Simulation summary

Formula & Space group & System & Functional & Remark & H binding energy (one added atom) [eV] & Relaxation volume of one H interstitial [Å3] & ΔM_tot of the cell on adding one H atom [μ_B] \\
\hline
HoWSiB2 & P21/m & interstitial H & DFT (r2SCAN) & 4f moments left out & -0.25 & 0.6 & 0.00 \\